DFT results

r²SCAN+D3(BJ) predicts that InBi4Se7 (P-3m1) (+2% biaxial strain in the (0001) plane) (remark: doubtful: the average over energy may be far from the value at the Fermi level itself, and can even change the other way) has a density of states within about 0.4 eV of the Fermi energy of 0.245 states/eV per atom.
DFT (LDA) gives W₃TaS₇Te (P3m1) (under uniaxial strain of +3% in the [112̄0] direction) a density of states within about 0.4 eV of the Fermi energy of 0.202 states/eV per atom.